Calculated properties

- Y5Sc4In4 in I4/m, (1 0 1) slab, 8.8 Å thick film: r²SCAN vacuum work function 3.28 eV
- Sc3Au2Ga4 in C2/m, (0 0 1) slab, 14.6 Å thick film: r²SCAN vacuum work function 4.14 eV
- Ni2Si in Fm-3m, (1 1 1) slab, 15.2 Å thick film: PBEsol vacuum work function 4.58 eV [measured: Ni2Si (Pnma): work function = 4.9 eV]
- hcp Co, (0001) slab, 6.0 Å thick film: HSE06 (remark: doubtful: the cells may be in different spin or electronic states, so their differences needn't come from the stated change) vacuum work function 4.41 eV [measured: work function = 5.2 eV (single crystal, (0001) face, angle-resolved photoemission)]
- Ir2Si in Fm-3m, (3 1 1) slab, 11.8 Å thick film: HSE06 vacuum work function 4.77 eV
- Ti3MoCo2Si3 in Amm2, (0 1 0) slab, 16.1 Å thick film: r²SCAN vacuum work function 4.09 eV
- YNpSb2 in P4/mmm, (1 1 0) slab, 6.1 Å thick film: MS1 vacuum work function 3.99 eV
- Cr2Mn, (0001)-oriented film, ~12 Å thick ({111} of the parent cubic lattice): PBEsol vacuum work function 4.09 eV
- Fe5Al2 in R-3m, (10-11) slab, 10.2 Å thick film: HSE06 (remark: doubtful) vacuum work function 3.91 eV
- Ca2PF in Pmmn, (0 1 0) slab, 6.4 Å thick film: LAK vacuum work function 2.68 eV
- Zr2TiAl3 in P63/mmc, (10-10) surface, 14.0 Å film: HSE06 vacuum work function 3.87 eV
- Sc5AsSe4 in Immm, (100) surface, 7.6 Å film: MGGAC vacuum work function 3.40 eV
- SrLa4Ag5, (110)-oriented film, ~8 Å thick, outermost Ag replaced by Zn: BEEF-vdW vacuum work function 3.17 eV
- HfTaW2Si2 in Fmm2, (110) surface, 4.4 Å film: r²SCAN vacuum work function 4.03 eV
- Co2PtNi2Al5 in P4/mmm, (110) surface, 8.0 Å film: optB88-vdW vacuum work function 4.80 eV
- TaNbWSi6 in Fmm2, (1 0 0) slab, 4.6 Å thick film: r²SCAN+D3(BJ)-ATM+SOC vacuum work function 4.32 eV
- Ca2Ni2Zn in Immm, (1 0 0) slab, 8.2 Å thick film: r²SCAN-L vacuum work function 3.02 eV
- RhPtCu2 in R3m, (11-20) slab, 6.6 Å thick film: SOGGA vacuum work function 4.69 eV
- Ti3WRu4 in R-3m, (11-20) slab, 4.3 Å thick film: PBEsol vacuum work function 4.48 eV
- Sc3RhNi2 in P4/mmm, (1 1 0) slab, 4.4 Å thick film: r²SCAN+rVV10 vacuum work function 3.46 eV
- ScZn2 in P6/mmm, (11-20) slab, 6.4 Å thick film: r²SCAN+rVV10 vacuum work function 4.31 eV
- Pd3CuIn2 in P4/mmm, (1 1 0) slab, 9.2 Å thick film: HSE12s vacuum work function 4.58 eV
- Sr2Pd2Ga in C2/c, (100) surface, 9.8 Å film: rMS-RPBEl vacuum work function 2.44 eV
- TiTa2NbC4 in P4/mmm, (1 1 0) slab, 8.8 Å thick film: HSE06 vacuum work function 3.49 eV